Computed values

compound  space group  case  functional  remark  result
monoclinic indium monoselenide  C2/m  (100) biaxial strain, ε = +0.75%  r²SCAN+D3(BJ)  doubtful: it relaxed to a cell whose proportions differ from the given one's by over 8%  volume 27.2 Å³/atom
tetragonal TiWSi  P4/nmm  at the lattice parameters of TiVSi  MS2  -  calculated band gap 0.00 eV
orthorhombic Hf2V2C3N  Pmmm  -  PET-OMAD-S (machine-learned potential)  -  lowest optical phonon at the zone centre (negative if imaginary) 128.2 cm⁻¹
monoclinic Ga3AlPN3  Pm  -  LDA  doubtful: it includes the strain energy of another functional's geometry  energy of mixing from Ga3AlP4 and Ga3AlN4 in the Pm structure 170.7 meV/atom